crystal, space group, case, theory, remark, result, lab value
titanium palladium silicide TiPdSi2, "Pmn2_1, No. 31", -, PET-MAD-S 1.6 (machine-learned potential), -, lowest optical-branch frequency at the BZ center (negative for an imaginary mode) 83.82 cm-1, -
MgZnGeO4, "I2_12_12_1, No. 24", "neutral Ge vacancy (V_Ge), relative to the pure elements, supercell of 28 atoms", DFT-PBEsol, doubtful: it includes the strain energy of another functional's geometry, defect formation energy 11.75 eV, -
ordered Sn0.25Si0.25Ge0.5, "P-4m2, No. 115", -, DFT (LDA), -, electronic density of states near the Fermi level (within about 0.4 eV) 0.069 states/eV per atom, -
ordered In0.5Ga0.5S, "P-3m1, No. 164", -, r²SCAN+rVV10, -, electron effective mass m* 0.20 m_0, -
NaCl-type RbBr, -, "neutral Br vacancy (V_Br), 32 atoms/cell", DFT-PBE, -, highest spin moment of any atom 0.009 μ_B, -
Ru2ZnSi, P4/mmm, "(110) surface, 6.2 Å film", PET-OMAD-S (machine-learned potential), -, surface energy γ 1.98 J m⁻², -
cesium thallium tin chloride Cs3TlSn2Cl12, "P-4m2, No. 115", -, DFT-r2SCAN, -, mean atomic volume 30.9 A^3/atom, -
AgCu, R-3m, "(11-20) surface, 5.5 Å film", DFT-r2SCAN, -, surface energy γ 1.20 J m⁻², -
TaMo2SbN2, P4mm, -, PET-OMAD-S (machine-learned potential), without LO-TO splitting, highest-frequency Γ mode without LO–TO splitting 560 cm-1, -
TiTaSiGe, "Pmmn, No. 59", -, BLYP, doubtful: it includes the strain energy of another functional's geometry, formation energy -0.13 eV per atom, -
lanthanum yttrium scandium oxide LaYSc2O6, "Pmn2_1, No. 31", -, DFT-PBEsol, -, alloy formation enthalpy from the Pnma parent compounds LaScO3 and YScO3 7.69 meV atom⁻¹, -
palladium platinum telluride PdPtTe2, "P-3m1, No. 164", "(11-20) facet, thickness t = 4.2 Å", DFT-PBEsol, -, work function 4.17 eV, -
L12 PdAu3, "Pm-3m, No. 221", "neutral Au self-interstitial (Au_i), 32 atoms/cell", DFT-r2SCAN, -, electronic density of states near the Fermi level (within about 0.4 eV) 0.311 states/eV per atom, -
ordered In0.5Ga0.5As0.5Sb0.5, "P3m1, No. 156", "substitutional Si impurity at the Ga site (Si_Ga), 1 in every 9 substituted", PET-OMat-S (machine-learned potential), -, substitution energy E_sub 1.06 eV, -
ordered AsSbSeS0.5Te1.5, "P-1, No. 2", -, r²SCAN+D3(BJ), -, alloy formation enthalpy from the C2/m parent compounds As2Sb2S3Te3 and As2Sb2Se3Te3 3.680 meV atom⁻¹, -
Co3Cu intermetallic, "Pm-3m, No. 221", -, AM05, -, net magnetic moment μ 1.30 μB/atom, -
MgSnBi2 intermetallic, "R3m, No. 160", "neutral Bi vacancy (V_Bi) (next to 3 Mg and 1 Sn), relative to the pure elements, supercell of 28 atoms", PBE+D3(BJ), doubtful: it includes the strain energy of another functional's geometry, defect formation energy 0.70 eV, -
BiSbSeTe2, "R3m, No. 160", "2D sheet, thickness 1 layer", PBE+D3(BJ), doubtful, VBM depth below vacuum 5.08 eV, -
SrAl4 intermetallic, "I4/mmm, No. 139", "(100) facet, thickness t = 6.7 Å", MACE-MPA-0 (machine-learned potential), -, surface energy γ 0.85 J m⁻², -
ScF3, Pm-3m, "Zr substituting for Sc, 1 in 8", DFT-PBE, -, lattice constant a 4.087 angstrom; average distance from the impurity site to the 6 nearest atoms 2.053 angstrom; relative change in volume per atom 1.897 %, -
LaAu, Cmcm, "(010) surface, 22.7 Å film", DFT (LDA), doubtful: it includes the strain energy of another functional's geometry, surface energy γ 0.89 J m⁻², -
wurtzite GaAs, P63mc, "(11-20) surface, 6.0 Å film", PBE+D3, -, VBM depth below vacuum 5.16 eV, GaAs (F-43m): ionisation energy 5.47 eV (vacuum-cleaved surface)
GeHfSiN4, "Pm, No. 6", -, DFT-PBE, doubtful: it includes the strain energy of another functional's geometry, formation energy -0.77 eV per atom, -
SnSb2Te4, R-3m, -, DFT-HSE06, -, theoretical band gap Eg 0.32 eV, -